Computed values

Within r²SCAN, CaZr$_{4}$N$_{6}$ [Cmcm] is found to have a gap slope with pressure of -12.3 meV/GPa, a computed gap slope with log volume of 2.26 eV, a computed least direct gap slope with log volume of 2.42 eV and a hydrostatic bulk modulus of 183 GPa. Within r²SCAN+rVV10, KCuTe [P6$_{3}$/mmc] is found to have a gap slope with pressure of 115 meV/GPa, a computed gap slope with log volume of -3.49 eV, a computed least direct gap slope with log volume of -3.49 eV and a hydrostatic bulk modulus of 30.5 GPa. Within r²SCAN, Rb3CaZn2F9 [P-3m1] is found to have a gap slope with pressure of 43.4 meV/GPa, a computed gap slope with log volume of -3.11 eV, a computed least direct gap slope with log volume of -3.10 eV and a hydrostatic bulk modulus of 71.7 GPa. Within r²SCAN, Ba$_{5}$(AsO$_{4}$)$_{2}$(SO$_{4}$)S [Pm] is found to have a gap slope with pressure of 59.3 meV/GPa, a computed gap slope with log volume of -3.37 eV, a computed least direct gap slope with log volume of -3.38 eV and a hydrostatic bulk modulus of 56.8 GPa. C11H11N5O4 [P-1] was studied in r²SCAN+rVV10, where its gap slope with pressure equals -132 meV/GPa, its computed gap slope with log volume equals 1.73 eV, its computed least direct gap slope with log volume equals 1.67 eV and its hydrostatic bulk modulus equals 13.2 GPa. Within r²SCAN, NH$_{4}$GaBP$_{2}$O$_{8}$(OH) [P2$_{1}$/c] is found to have a gap slope with pressure of 93.7 meV/GPa, a computed gap slope with log volume of -4.07 eV, a computed least direct gap slope with log volume of -3.98 eV and a hydrostatic bulk modulus of 43.4 GPa. Sr$_{3}$MgCoO$_{6}$ [C2/c] was studied in r²SCAN+U, where its gap slope with pressure equals -15.8 meV/GPa, its computed gap slope with log volume equals 1.95 eV, its log moment slope with log volume equals 1.20 and its hydrostatic bulk modulus equals 124 GPa. ZrSnSe$_{3}$ [C2/m] was studied in r²SCAN+rVV10, where its gap slope with pressure equals -107 meV/GPa, its computed gap slope with log volume equals 2.99 eV, its computed least direct gap slope with log volume equals 2.26 eV and its hydrostatic bulk modulus equals 28.0 GPa. TaMnCoGa [F-43m] was studied in r²SCAN, where its gap slope with pressure equals 2.8 meV/GPa, its computed gap slope with log volume equals -0.66 eV, its computed least direct gap slope with log volume equals -0.02 eV and its hydrostatic bulk modulus equals 233 GPa. Within r²SCAN+rVV10, Sr3Al2As4 [C2/c] is found to have a gap slope with pressure of -38.0 meV/GPa, a computed gap slope with log volume of 1.93 eV, a computed least direct gap slope with log volume of 1.93 eV and a hydrostatic bulk modulus of 50.7 GPa. Within r²SCAN+rVV10, Hg$_{3}$HfO$_{2}$F$_{6}$ [R$\bar{3}$m] is found to have a gap slope with pressure of 21.8 meV/GPa, a computed gap slope with log volume of -1.42 eV, a computed least direct gap slope with log volume of -1.52 eV and a hydrostatic bulk modulus of 65.2 GPa. delafossite AgCrO$_{2}$ [R$\bar{3}$m] was studied in r²SCAN+U, where its gap slope with pressure equals 9.5 meV/GPa, its computed gap slope with log volume equals -1.50 eV, its computed least direct gap slope with log volume equals 0.13 eV, its log moment slope with log volume equals 0.28 and its hydrostatic bulk modulus equals 158 GPa. Within r²SCAN+rVV10, C$_{12}$H$_{24}$AgI$_{3}$S$_{6}$ [C2/m] is found to have a gap slope with pressure of -11.2 meV/GPa, a computed gap slope with log volume of 0.13 eV, a computed least direct gap slope with log volume of 0.06 eV and a hydrostatic bulk modulus of 11.9 GPa. ZnSnF$_{4}$ [C2/c] was studied in r²SCAN, where its gap slope with pressure equals -15.9 meV/GPa, its computed gap slope with log volume equals 0.34 eV, its computed least direct gap slope with log volume equals 0.10 eV and its hydrostatic bulk modulus equals 21.3 GPa. ordered W$_{0.75}$Mo$_{0.25}$S$_{2}$ [P$\bar{6}$m2] was studied in r²SCAN+rVV10, where its gap slope with pressure equals -32.0 meV/GPa, its computed gap slope with log volume equals 1.32 eV, its computed least direct gap slope with log volume equals -0.82 eV and its hydrostatic bulk modulus equals 41.1 GPa. BaGa2Se2S2 [Cccm] was studied in r²SCAN+rVV10, where its gap slope with pressure equals -16.4 meV/GPa, its computed gap slope with log volume equals 0.55 eV, its computed least direct gap slope with log volume equals 0.69 eV and its hydrostatic bulk modulus equals 33.2 GPa. C$_{3}$H$_{7}$CdCl$_{2}$NO$_{2}$ [Pna2$_{1}$] was studied in r²SCAN+rVV10, where its gap slope with pressure equals 15.7 meV/GPa, its computed gap slope with log volume equals -0.32 eV, its computed least direct gap slope with log volume equals -0.32 eV and its hydrostatic bulk modulus equals 20.7 GPa. β-Li$_{2}$SO$_{4}$ [P2$_{1}$/c] was studied in r²SCAN, where its gap slope with pressure equals 109 meV/GPa, its computed gap slope with log volume equals -4.30 eV, its computed least direct gap slope with log volume equals -4.44 eV and its hydrostatic bulk modulus equals 39.5 GPa. As measured, Li2SO4 (fcc, Fm-3m) has a bulk modulus of 19.7 GPa (single crystal, 920 K, from elastic constants, Brillouin scattering). Within r²SCAN+U, MnSO$_{4}$ [Pnma] is found to have a gap slope with pressure of 16.1 meV/GPa, a computed gap slope with log volume of -1.08 eV, a computed least direct gap slope with log volume of -1.05 eV, a log moment slope with log volume of 0.06 and a hydrostatic bulk modulus of 66.8 GPa. Within r²SCAN+rVV10, C21H19N3O4 [P1] is found to have a gap slope with pressure of -93.3 meV/GPa, a computed gap slope with log volume of 1.15 eV, a computed least direct gap slope with log volume of 1.17 eV and a hydrostatic bulk modulus of 12.3 GPa. Within r²SCAN+rVV10, cubic Cs2IrCl6 (cesium iridium chloride) [Fm-3m] is found to have a gap slope with pressure of -64.5 meV/GPa, a computed gap slope with log volume of 1.03 eV, a computed least direct gap slope with log volume of 0.61 eV, a log moment slope with log volume of 0.12 and a hydrostatic bulk modulus of 16.0 GPa. Sr$_{2}$BN$_{2}$Br [R$\bar{3}$m] was studied in r²SCAN, where its gap slope with pressure equals 60.1 meV/GPa, its computed gap slope with log volume equals -2.94 eV, its computed least direct gap slope with log volume equals -3.97 eV and its hydrostatic bulk modulus equals 49.0 GPa. CaRuBO$_{5}$ [C2/c] was studied in r²SCAN, where its gap slope with pressure equals -1.6 meV/GPa, its computed gap slope with log volume equals 0.26 eV, its computed least direct gap slope with log volume equals -0.15 eV, its log moment slope with log volume equals 0.37 and its hydrostatic bulk modulus equals 165 GPa. Within r²SCAN, SrScBS4 [P21/m] is found to have a gap slope with pressure of -24.9 meV/GPa, a computed gap slope with log volume of 1.37 eV, a computed least direct gap slope with log volume of 0.08 eV and a hydrostatic bulk modulus of 55.1 GPa.